HfFeGe [P63/mmc]
functional: PBEsol
computed band gap E<sub>g</sub>: 0.0 eV

MgSnSe<sub>2</sub> [#26]
functional: DD-r²SCANH
computed band gap E<sub>g</sub>: 2.9 eV

ordered Sn<sub>0.5</sub>Ge<sub>0.5</sub> [#186]
functional: PBEsol
computed band gap E<sub>g</sub>: 0.0 eV

B2 cobalt monosilicide
functional: HSEsol
computed band gap E<sub>g</sub>: 0.0 eV

PtPdMnO<sub>6</sub> [#163]
functional: HSE06
computed band gap E<sub>g</sub>: 2.4 eV

MgHCl [#194], +0.75% biaxial strain parallel to (11-20)
functional: B3LYP
computed band gap E<sub>g</sub>: 4.7 eV

InSbS<sub>2</sub> [#160], +1.5% biaxial strain parallel to (0001)
functional: r²SCAN50
computed band gap E<sub>g</sub>: 2.2 eV

PtTiGeSi [P4mm]
functional: HSE06
computed band gap E<sub>g</sub>: 0.0 eV